Formula & Space group & Method & Remark & net magnetic moment μ [μ_B/atom] \\
\hline
Sc$_2$InC & R$\bar{3}$m & r2SCAN & - & 0.00 \\
BaMg$_4$SiSb$_2$ & R$\bar{3}$m & r2SCAN & - & 0.00 \\
Ba$_2$Tl$_3$Ga & P2/m & r2SCAN & - & 0.00 \\
CsVTeO6 & Ima2 & HSE06 & - & 0.00 \\
LiRe$_2$Rh$_3$ & P$\bar{6}$m2 & r2SCAN & - & 0.00 \\
Na$_2$Ca(CO$_3$)$_2$ & R$\bar{3}$ & r2SCAN & - & 0.00 \\
Cd$_2$SBr$_2$ & I$\bar{4}$m2 & HSE06+D3 & - & 0.00 \\
barium terbium tantalum oxide Ba2TbTaO6 & I4/m & r2SCAN & 4f moments left out & 0.00 \\
CsLaS$_6$ & P4/nbm & r2SCAN & - & 0.00 \\
Lu4SnCN2 & P3m1 & r2SCAN & - & 0.00 \\
Cs2Ag2Cd & Immm & r2SCAN & - & 0.00 \\
KNaAl$_2$H$_8$ & R$\bar{3}$m & r2SCAN+rVV10 & - & 0.00 \\
Li3Ag3H2 & R-3m & vdW-DF3-opt2 & - & 0.00 \\
LiAu$_2$ & Fd$\bar{3}$m & r2SCAN & - & 0.00 \\
Y$_2$BiAs & R$\bar{3}$m & r2SCAN+rVV10 & - & 0.00 \\
Li$_4$WO$_5$ & I4 & HSE06 & - & 0.00 \\